{"formula": "AuLa5Ru2", "sg": "Fmmm", "xc": "DFT-r2SCAN", "length of lattice vector a [angstrom]": 11.16, "b-axis lattice constant [angstrom]": 11.16, "length of lattice vector c [angstrom]": 14.14}
{"formula": "rhombohedral O4SrU", "case": "substitutional chlorine impurity at the oxygen site (10-fold site), on 1 of 16 sublattice sites", "xc": "DFT-PBEsol", "length of lattice vector a [angstrom]": 4.057, "length of lattice vector c [angstrom]": 18.18, "⟨d⟩ from the doped site to its 10 NNs [angstrom]": 2.699, "per-atom volume change ΔV/V0 [%]": 6.974}